First-principles data

DFT-r2SCAN gives Ta4GaC2 in Cmcm a calculated VBM–CBM gap of 0.00 eV.

r2SCAN shifted to the HSE06 gap predicts that Y2O2Te in P6_3/mmc has a refractive index at 589 nm (E ⊥ c) of 2.58 and a refractive index along the c axis at 589 nm of 2.65.